First-principles data

[HSE06] rhombohedral Pd2Se3 [R-3m, no. 166]: mean density of states in a window of roughly ±0.2 eV centred on EF = 0.436 states/eV per atom